Computed values

[r2SCAN] GeSb2Te4 in R3m (remark: doubtful: it includes the strain energy of another functional's geometry): E_form = -0.09 eV per atom [experimental value: GeSb2Te4 (phase not stated): formation enthalpy = -92 kJ/mol, or -0.136 eV/atom]
[optB88-vdW] hafnium zirconium tin sulfide HfZrSn2S8 in Pm, two-dimensional crystal, 1 layer (remark: doubtful: it includes the strain energy of another functional's geometry): E_form = -1.04 eV per atom
[PBE] indium gallium aluminum antimonide InGa3Al2Sb6 in P3m1: E_form = -0.15 eV per atom
[optB86b-vdW] Ta3Ge4Si2 in C2 (remark: doubtful: it includes the strain energy of another functional's geometry): E_form = -0.30 eV per atom
[PBEsol] Pd7PtGe4Si4 in Pm: E_form = -0.58 eV per atom
[optB88-vdW] CdSiSeTe2 in R3m: E_form = -0.10 eV per atom
[MACE-MPA-0 (machine-learned potential)] Ti-Mo compound TiMo in Cmmm: E_form = -0.10 eV per atom
[PBEsol] yttrium scandium aluminum nitride YSc6AlN8 in Fm-3m (remark: doubtful: it includes the strain energy of another functional's geometry): E_form = -2.18 eV per atom
[r²SCAN+rVV10] thallium indium selenide TlInSe2 in I4/mcm (remark: doubtful: it includes the strain energy of another functional's geometry): E_form = -0.64 eV per atom
[PBEsol] pyrochlore La2Ti2O7: E_form = -3.41 eV per atom
[WC] lead zirconium titanium oxide Pb2ZrTiO6 in I4mm (remark: doubtful: it includes the strain energy of another functional's geometry): E_form = -2.43 eV per atom
[PET-OMAD-S (machine-learned potential)] CdZn2S2Se in Imm2: E_form = -0.71 eV per atom
[PET-MAD-S 1.6 (machine-learned potential)] zinc-blende SiGe in F-43m: E_form = 0.01 eV per atom
[PET-OMat-S (machine-learned potential)] L12 Fe3Ni in Pm-3m: E_form = 0.05 eV per atom
[PBE] Ga3Al2P2As3 in R3m: E_form = -0.45 eV per atom
[MACE-MPA-0 (machine-learned potential)] tantalum tin sulfide TaSnS4 in P2/m (remark: doubtful: it includes the strain energy of another functional's geometry): E_form = -0.65 eV per atom
[PBEsol] TaNb3CN3 in Pmm2: E_form = -1.10 eV per atom
[r²SCAN+D3(BJ)] W3MoS4Te3Se in Pm: E_form = -0.61 eV per atom
[r2SCAN] LiSbSe2 in P21/m: E_form = -0.70 eV per atom
[PBEsol] Ni2GeSi in Pmc21: E_form = -0.47 eV per atom
[PET-OMat-S (machine-learned potential)] ZrNiAl in P-62m: E_form = -0.65 eV per atom
[PBEsol] Cd2Hg8S8TeSe in Pm: E_form = -0.25 eV per atom
[PET-MAD-S 1.6 (machine-learned potential)] Ge2Si3C3Sn2 in R3m: E_form = 0.46 eV per atom
[r2SCAN] Ti3Co3GeSi2 in P-62m (remark: doubtful: it includes the strain energy of another functional's geometry): E_form = -0.67 eV per atom
[LDA] titanium tungsten carbide TiWC in P3m1 (remark: doubtful: it includes the strain energy of another functional's geometry): E_form = -0.50 eV per atom
[LDA] HfSnS2Se2 in Pm (remark: doubtful: it includes the strain energy of another functional's geometry): E_form = -0.96 eV per atom
[PBE] zirconium vanadium selenide Zr2VSe6, two-dimensional crystal: E_form = -1.09 eV per atom
[SevenNet-l3i5 (machine-learned potential)] hafnium titanium nitride HfTi2N3 in P-3m1: E_form = -1.76 eV per atom
[r2SCAN] WMoSO3 in Amm2: E_form = -1.52 eV per atom
[BLYP] β-AlGaO3 (remark: doubtful: it includes the strain energy of another functional's geometry): E_form = -2.52 eV per atom
[MACE-MPA-0 (machine-learned potential)] MgZnSe2 in R3m: E_form = -0.98 eV per atom
[PET-OMAD-S (machine-learned potential)] Ge4SeS3, two-dimensional crystal: E_form = -0.22 eV per atom